Calculated properties

Nb₂Te₂S (P2₁/m, No. 11) was studied in r²SCAN+rVV10, where its weighted surface energy of the Wulff shape equals 0.33 J m⁻², its area fraction of the dominant facet family in the Wulff shape equals 68 %, its ECS flatness equals 4.75, its Wulff shape elongation equals 1, its degree of sphericity of the equilibrium crystal habit equals 0.63 and its formation energy ΔE_f for a 5 nm crystallite equals -0.627 eV per atom.
Within r²SCAN, Nb₄GaC₂ (P6₃/mmc, No. 194) is found to have a weighted surface energy of the Wulff shape of 2.55 J m⁻², an area fraction of the dominant facet family in the Wulff shape of 32 %, an ECS flatness of 1, a Wulff shape elongation of 1.09, a degree of sphericity of the equilibrium crystal habit of 0.94 and a formation energy ΔE_f for a 5 nm crystallite of -0.317 eV per atom.
Within r²SCAN, Sr₃V₂O₈ (R3̄m, No. 166) (face: (0 0 1)) is found to have a weighted surface energy of the Wulff shape of 0.74 J m⁻², an area fraction of the dominant facet family in the Wulff shape of 42 %, an ECS flatness of 1.005, a Wulff shape elongation of 1, a degree of sphericity of the equilibrium crystal habit of 0.95 and a formation energy ΔE_f for a 5 nm crystallite of -3.044 eV per atom.
Dy₃Lu₂Se₇ (C2/m, No. 12) was studied in r²SCAN, where its weighted surface energy of the Wulff shape equals 0.60 J m⁻², its area fraction of the dominant facet family in the Wulff shape equals 49 %, its ECS flatness equals 1.094, its Wulff shape elongation equals 1.01, its degree of sphericity of the equilibrium crystal habit equals 0.88 and its formation energy ΔE_f for a 5 nm crystallite equals -1.993 eV per atom.
half-Heusler MgPtSb was studied in r²SCAN+rVV10, where its weighted surface energy of the Wulff shape equals 1.16 J m⁻², its area fraction of the dominant facet family in the Wulff shape equals 43 %, its ECS flatness equals 1, its Wulff shape elongation equals 1, its degree of sphericity of the equilibrium crystal habit equals 0.95 and its formation energy ΔE_f for a 5 nm crystallite equals -0.572 eV per atom.
Within r²SCAN+rVV10, Bi₄Te₅S (R3̄m, No. 166) is found to have a weighted surface energy of the Wulff shape of 0.28 J m⁻², an area fraction of the dominant facet family in the Wulff shape of 53 %, an ECS flatness of 2.86, a Wulff shape elongation of 1 and a formation energy ΔE_f for a 5 nm crystallite of -0.209 eV per atom.
Within PBEsol, YZr₂N₃ (I4/mmm, No. 139) is found to have a weighted surface energy of the Wulff shape of 1.365 J m⁻², an ECS flatness of 1, a Wulff shape elongation of 1.01, a degree of sphericity of the equilibrium crystal habit of 0.81 and a formation energy ΔE_f for a 5 nm crystallite of -1.729 eV per atom.
Er₂CoGe₆ (Cmce, No. 64) was studied in r²SCAN+rVV10, where its weighted surface energy of the Wulff shape equals 1.51 J m⁻², its area fraction of the dominant facet family in the Wulff shape equals 23 %, its ECS flatness equals 1.05, its Wulff shape elongation equals 1.03, its degree of sphericity of the equilibrium crystal habit equals 0.95 and its formation energy ΔE_f for a 5 nm crystallite equals -0.337 eV per atom.
Sc₂TiN₃ (P3̄m1, No. 164) was studied in r²SCAN, where its weighted surface energy of the Wulff shape equals 1.39 J m⁻², its area fraction of the dominant facet family in the Wulff shape equals 100 %, its ECS flatness equals 1, its Wulff shape elongation equals 1.01, its degree of sphericity of the equilibrium crystal habit equals 0.81 and its formation energy ΔE_f for a 5 nm crystallite equals -1.966 eV per atom.
Within r²SCAN+rVV10, MnPSe₃ (R3̄, No. 148) is found to have a weighted surface energy of the Wulff shape of 0.28 J m⁻², an area fraction of the dominant facet family in the Wulff shape of 59 %, an ECS flatness of 3.16, a Wulff shape elongation of 1, a degree of sphericity of the equilibrium crystal habit of 0.76 and a formation energy ΔE_f for a 5 nm crystallite of -0.438 eV per atom.
Within r²SCAN+U, Ca₂Ni₃O₈ (C2/m, No. 12) (face: (1 0 0)) is found to have a weighted surface energy of the Wulff shape of 1.23 J m⁻², an area fraction of the dominant facet family in the Wulff shape of 37 %, an ECS flatness of 1.19, a Wulff shape elongation of 1.135, a degree of sphericity of the equilibrium crystal habit of 0.92 and a formation energy ΔE_f for a 5 nm crystallite of -1.480 eV per atom.
Within rev-vdW-DF2, Sb8Te9 (R-3m) is found to have a weighted surface energy of the Wulff shape of 0.32 J m⁻², an area fraction of the dominant facet family in the Wulff shape of 48 %, an ECS flatness of 2.21, a Wulff shape elongation of 1, a degree of sphericity of the equilibrium crystal habit of 0.82 and a formation energy ΔE_f for a 5 nm crystallite of -0.007 eV per atom.
Sc₂BiSe (R3̄m, No. 166) was studied in PBEsol, where its weighted surface energy of the Wulff shape equals 0.491 J m⁻², its area fraction of the dominant facet family in the Wulff shape equals 100 %, its ECS flatness equals 1, its Wulff shape elongation equals 1.03, its degree of sphericity of the equilibrium crystal habit equals 0.81 and its formation energy ΔE_f for a 5 nm crystallite equals -1.085 eV per atom.
Within r²SCAN+rVV10, CsNa3Au (R-3m) (remark: with most of the surface rearranged) is found to have a weighted surface energy of the Wulff shape of 0.13 J m⁻², an area fraction of the dominant facet family in the Wulff shape of 47 %, an ECS flatness of 2.133, a Wulff shape elongation of 1 and a formation energy ΔE_f for a 5 nm crystallite of -0.034 eV per atom.
Within r²SCAN, Fe₂Ni₃ (Cmmm, No. 65) is found to have a weighted surface energy of the Wulff shape of 2.435 J m⁻², an ECS flatness of 1.01, a Wulff shape elongation of 1.01, a degree of sphericity of the equilibrium crystal habit of 0.95 and a formation energy ΔE_f for a 5 nm crystallite of 0.099 eV per atom.
Within r²SCAN, Mn₂Ga₃ (P4/m, No. 83) (face: (0 0 1)) is found to have a weighted surface energy of the Wulff shape of 0.91 J m⁻², an ECS flatness of 1, a Wulff shape elongation of 1.03, a degree of sphericity of the equilibrium crystal habit of 0.88, a formation energy ΔE_f for a 5 nm crystallite of -0.064 eV per atom and an area fraction of {001} facets in the Wulff shape of 0.0 %.
Within r²SCAN+rVV10, CdGa2SnAs4 (I-4) is found to have a weighted surface energy of the Wulff shape of 0.781 J m⁻², an area fraction of the dominant facet family in the Wulff shape of 52 %, an ECS flatness of 1.01, a Wulff shape elongation of 1, a degree of sphericity of the equilibrium crystal habit of 0.95 and a formation energy ΔE_f for a 5 nm crystallite of -0.138 eV per atom.
Within PBEsol, orthorhombic CaHfO₃ (Pnma, No. 62) is found to have a weighted surface energy of the Wulff shape of 1.35 J m⁻², an area fraction of the dominant facet family in the Wulff shape of 41 %, an ECS flatness of 1.01, a Wulff shape elongation of 1.04, a degree of sphericity of the equilibrium crystal habit of 0.94 and a formation energy ΔE_f for a 5 nm crystallite of -3.294 eV per atom.
Nb₂Te (C2/m, No. 12) was studied in r²SCAN+rVV10, where its weighted surface energy of the Wulff shape equals 1.02 J m⁻², its area fraction of the dominant facet family in the Wulff shape equals 43 %, its ECS flatness equals 1.47, its Wulff shape elongation equals 1.4, its degree of sphericity of the equilibrium crystal habit equals 0.84 and its formation energy ΔE_f for a 5 nm crystallite equals -0.157 eV per atom.
Within r²SCAN+rVV10, Ni₂MnTe₃ (P6₃/mmc, No. 194) (remark: with most of the surface rearranged) is found to have a weighted surface energy of the Wulff shape of 0.47 J m⁻², an area fraction of the dominant facet family in the Wulff shape of 46 %, an ECS flatness of 2, a Wulff shape elongation of 1, a degree of sphericity of the equilibrium crystal habit of 0.85 and a formation energy ΔE_f for a 5 nm crystallite of -0.178 eV per atom.
InSn2Te3 (P-3m1) (face: (0 0 1)) was studied in r²SCAN, where its weighted surface energy of the Wulff shape equals 0.21 J m⁻², its area fraction of the dominant facet family in the Wulff shape equals 55 %, its ECS flatness equals 1.1, its Wulff shape elongation equals 1, its degree of sphericity of the equilibrium crystal habit equals 0.92 and its formation energy ΔE_f for a 5 nm crystallite equals -0.238 eV per atom.
Within PBEsol, ZrNbN (P4/nmm, No. 129) is found to have a weighted surface energy of the Wulff shape of 2.105 J m⁻², an area fraction of the dominant facet family in the Wulff shape of 41 %, an ECS flatness of 1.03, a Wulff shape elongation of 1, a degree of sphericity of the equilibrium crystal habit of 0.88 and a formation energy ΔE_f for a 5 nm crystallite of -0.990 eV per atom.
Within r²SCAN, BiGaTeO₆ (P3̄1c, No. 163) is found to have a weighted surface energy of the Wulff shape of 0.86 J m⁻², an area fraction of the dominant facet family in the Wulff shape of 54 %, an ECS flatness of 1.17, a Wulff shape elongation of 1, a degree of sphericity of the equilibrium crystal habit of 0.941 and a formation energy ΔE_f for a 5 nm crystallite of -1.400 eV per atom.
YZrNi2 (Pmma) was studied in r²SCAN, where its weighted surface energy of the Wulff shape equals 1.44 J m⁻², its area fraction of the dominant facet family in the Wulff shape equals 38 %, its ECS flatness equals 1.06, its Wulff shape elongation equals 1.08, its degree of sphericity of the equilibrium crystal habit equals 0.94 and its formation energy ΔE_f for a 5 nm crystallite equals -0.156 eV per atom.
Ta₂NbB₄ (Immm, No. 71) was studied in r²SCAN, where its weighted surface energy of the Wulff shape equals 2.937 J m⁻², its ECS flatness equals 1, its Wulff shape elongation equals 1.05, its degree of sphericity of the equilibrium crystal habit equals 0.93 and its formation energy ΔE_f for a 5 nm crystallite equals -0.599 eV per atom.
MgHg₂CdTe₄ (I4̄2m, No. 121) was studied in r²SCAN, where its weighted surface energy of the Wulff shape equals 0.20 J m⁻², its area fraction of the dominant facet family in the Wulff shape equals 39 %, its ECS flatness equals 1.7, its Wulff shape elongation equals 1, its degree of sphericity of the equilibrium crystal habit equals 0.85 and its formation energy ΔE_f for a 5 nm crystallite equals -0.436 eV per atom.
Within r²SCAN, InAlO₃ (C2/m, No. 12) is found to have a weighted surface energy of the Wulff shape of 0.966 J m⁻², an area fraction of the dominant facet family in the Wulff shape of 48 %, an ECS flatness of 2.13, a Wulff shape elongation of 1.16, a degree of sphericity of the equilibrium crystal habit of 0.79 and a formation energy ΔE_f for a 5 nm crystallite of -2.436 eV per atom.
Mg2ZrCu (P4/mmm) was studied in r²SCAN, where its weighted surface energy of the Wulff shape equals 1.262 J m⁻², its ECS flatness equals 1, its Wulff shape elongation equals 1.03 and its formation energy ΔE_f for a 5 nm crystallite equals 0.199 eV per atom.
Within r²SCAN+U, Pb₂MnTeO₆ (C2/m, No. 12) is found to have a weighted surface energy of the Wulff shape of 0.69 J m⁻² and an ECS flatness of 1.04.
ScTiN₂ (R3̄m, No. 166) was studied in PBEsol, where its weighted surface energy of the Wulff shape equals 1.411 J m⁻², its area fraction of the dominant facet family in the Wulff shape equals 100 %, its ECS flatness equals 1, its Wulff shape elongation equals 1.01, its degree of sphericity of the equilibrium crystal habit equals 0.81 and its formation energy ΔE_f for a 5 nm crystallite equals -1.879 eV per atom.
Within r²SCAN, Nb₃Be₂B₂ (Immm, No. 71) is found to have a weighted surface energy of the Wulff shape of 3.323 J m⁻², an area fraction of the dominant facet family in the Wulff shape of 38 %, an ECS flatness of 1.01, a Wulff shape elongation of 1.02, a degree of sphericity of the equilibrium crystal habit of 0.96 and a formation energy ΔE_f for a 5 nm crystallite of -0.329 eV per atom.
Sc₄AsS₂ (Pnma, No. 62) was studied in r²SCAN, where its weighted surface energy of the Wulff shape equals 1.106 J m⁻², its ECS flatness equals 1.04, its Wulff shape elongation equals 1.1, its degree of sphericity of the equilibrium crystal habit equals 0.96 and its formation energy ΔE_f for a 5 nm crystallite equals -1.510 eV per atom.